DFT results

RPBE//rev-vdW-DF2 gives HCOOH adsorbed on O-precovered Mo(110) with 6.2 O atoms per nm² (1.12 nm² cell) (remark: the same calculation in rev-vdW-DF2 missed its lab check on clean surfaces; the layer rearranges into a higher form than its reference, and a lower one may exist) an Ead (negative = bound) of -0.10 eV and a change in E_ads with respect to the pristine surface (positive = less strongly bound) of 0.57 eV.
r²SCAN+rVV10 predicts that Si2H6 adsorption on AlN(0001) covered by NH2 on 0.75 and NH3 on 0.25 of the top Al atoms (coverage 1.00 per nm², intact) (remark: not checked against measurements; the slab has an unscreened polarization field) has an energy of adsorption, negative when adsorption is favorable of -0.33 eV.
r²SCAN+rVV10 predicts that ZrCl4 adsorbed on fluorinated monoclinic HfO2(001) with 7.6 bridging F per nm² (coverage 0.95 per nm², intact) (remark: not checked against measurements; one of several forms of this termination; the surface is metastable, as it has a lower form) has an energy of adsorption, negative when adsorption is favorable of -2.52 eV.
r²SCAN+rVV10//rev-vdW-DF2 predicts that H2* on CH3-precovered Ru(0001), 6.9 CH3 nm⁻² (1.02 nm² cell) (remark: the same calculation in rev-vdW-DF2 missed its lab check on clean surfaces) has an Ead (negative = bound) of -0.53 eV.
ωB97M-V//r²SCAN+rVV10 predicts that C2H4 adsorbed on hydroxylated anatase TiO2(001), with 4.7 terminal OH per nm² (coverage 0.78 per nm², intact) (remark: not checked against measurements; the real surface's reconstruction is left out) has an energy of adsorption, negative when adsorption is favorable of -0.36 eV.
RPA+rSE@PBEsol//r²SCAN+rVV10 predicts that HF adsorbed on the α-cristobalite SiO2 (101) surface with 2.4 OSiMe3 nm⁻² and 2.4 OH nm⁻² (coverage 0.61 per nm², intact) (remark: not checked against measurements; one of several forms of this termination) has an energy of adsorption, negative when adsorption is favorable of -0.61 eV.
RPBE-D3//r²SCAN+rVV10 gives acetylacetone (enol) adsorbed on hydroxylated hexagonal La2O3(0001), with 10.0 OH per nm² (coverage 0.83 per nm², intact) (remark: not checked against measurements; one of several forms of this termination; the surface is metastable, as it has a lower form; at best metastable, as a reacted form is lower in r2SCAN+rVV10; a bond of the surface opens) an energy of adsorption, negative when adsorption is favorable of -0.55 eV.
rev-vdW-DF2 predicts that HMe-amd adsorbed on Ni/Si-terminated NiSi(111) (HMe-amd: N,N'-dimethylacetamidine) (remark: this method missed its lab check) has an Ead (negative = bound) of -2.46 eV and a formation energy (gas-phase references: CH4, NH3, H2) of 2.09 eV.
vdW-DF2 predicts that acetylacetone (enol) adsorbed on bare RuO2(110) (coverage 0.85 per nm², intact) (remark: the same calculation in r2SCAN+rVV10 missed its lab check; at best metastable, as a reacted form is lower in r2SCAN+rVV10) has an energy of adsorption, negative when adsorption is favorable of -1.21 eV.
rev-vdW-DF2//r²SCAN+rVV10 gives SiH2I2 adsorbed on amorphous Si3N4 with 4.3 NH2 and 4.3 NH per nm² (coverage 0.86 per nm², intact) (remark: not checked against measurements; partly dissociated, with a bond stretched by over 18%; one small patch, and a learned potential made the glass; the surface is metastable, as it has a lower form) an energy of adsorption, negative when adsorption is favorable of -0.92 eV.
HSE06-D3//r²SCAN+rVV10 gives OH adsorbate on a substrate-free WSe2 monolayer (coverage 0.66 per nm², intact) (remark: not checked against measurements) an energy of adsorption, negative when adsorption is favorable of -0.42 eV.
ωB97M-V//r²SCAN+rVV10 predicts that CF3COOH bound to hydroxylated α-Al2O3(0001), areal density of bridging OH 15.3/nm² (coverage 0.73 per nm², intact) (remark: not checked against measurements; partly dissociated, with a bond stretched by over 18%) has an energy of adsorption, negative when adsorption is favorable of -1.06 eV.
RPBE-D3//r²SCAN+rVV10 gives NH3 adsorbed on Si(100)-(2×1), with one NH2 and one H on each dimer, and every NH2 on the same side of the row (coverage 0.85 per nm², intact) (remark: not checked against measurements) an energy of adsorption, negative when adsorption is favorable of -0.39 eV.
r²SCAN+rVV10 gives SiMe3F adsorbed on TiN(111), with a full layer of NH in the places of the next N (coverage 1.08 per nm², intact) (remark: not checked against measurements; an idealized termination) an energy of adsorption, negative when adsorption is favorable of -0.44 eV.
RPBE-D3//r²SCAN+rVV10 gives SiMe3(NEt2) adsorbed on bare α-MoO3(010) (coverage 0.77 per nm², intact) (remark: not checked against measurements; the gap nearly closes, so it's sensitive to the cell and method; at best metastable, as a reacted form is lower in r2SCAN+rVV10) an energy of adsorption, negative when adsorption is favorable of -0.91 eV.
vdW-DF2 gives HI on an otherwise clean Rh(111) surface (coverage 1.01 per nm², intact) (remark: the same calculation in r2SCAN+rVV10 missed its lab check; at best metastable, as a reacted form is lower in r2SCAN+rVV10) an energy of adsorption, negative when adsorption is favorable of -0.44 eV.
r²SCAN+rVV10//rev-vdW-DF2 gives adsorbed AlCl2F on Al/Co-terminated CoAl(110) (remark: the same calculation in rev-vdW-DF2 missed its lab check; some starts fell apart, so it may be short-lived; the slab's lower magnetic state isn't used) an Ead (negative = bound) of -2.28 eV and a ΔE_form (ref. Al(s), HCl(g), HF(g), H2(g)) of -5.64 eV.
rev-vdW-DF2 gives adsorbed H2 on NiAl(110) (mixed Al/Ni termination, Cl precoverage 7.5 nm⁻²) (0.94 nm² cell) (remark: this method missed its lab check on clean surfaces) an Ead (negative = bound) of -0.20 eV.
rev-vdW-DF2 gives SiO on the Al-terminated (001) surface of θ-phase CuAl2 (remark: this method missed its lab check) an Ead (negative = bound) of -2.64 eV and a formation energy (gas-phase references: H2O, SiH4, H2) of -1.33 eV.
optB88-vdW//rev-vdW-DF2 gives NiCp(NO) adsorbed on Ni(111) (remark: the same calculation in rev-vdW-DF2 missed its lab check) an Ead (negative = bound) of -2.23 eV and a formation energy E_f with respect to solid nickel and gaseous CH4, NH3, H2O and H2 of 6.89 eV.